Simulation summary

Ag₂Pd, (001)-cut slab, about 9 Å thick ({110} on the underlying cubic axes), with Au for the outermost Ag
functional: GGA-PBE
N(EF): 0.310 states/eV per atom